Simulation summary

Q: What does DFT-HSE06 give for lithium interstitial migration in cubic Sc2O3 (path: the lowest for long-range travel, charge +1) (remark: a rival form or path lies close; not checked against measurements)?
A: The lowest principal value of the elastic dipole difference, saddle point minus orientation-averaged ground state (positive = expansive) is -4.6 eV, the intermediate principal component of the activation elastic dipole, saddle point minus orientation-averaged ground state (positive if it expands the crystal) is 1.5 eV and the highest principal value of the activation elastic dipole tensor (saddle point minus orientation-averaged ground state, positive for expansion) is 3.1 eV.